Q: What does r2SCAN+rVV10 give for a polar o-phase (Pca21) HfO<sub>2</sub> (111) film with 5 layers of metal ions and vacuum on both sides (peroxide-type oxygen adsorption on both sides, 1 O per side per 45 Å² cell, polar c-axis) (remark: not checked against measurements)?
A: The mean bond length of peroxide O bound to 1 cation (at the polarization's negative face) is 2.06 Å, the mean Bader charge of peroxide O bound to 1 cation (at the polarization's negative face) is -0.59 e, the mean bond length of peroxide O bound to 2 cations (at the polarization's negative face) is 2.17 Å and the mean Bader charge of peroxide O bound to 2 cations (at the polarization's negative face) is -0.74 e.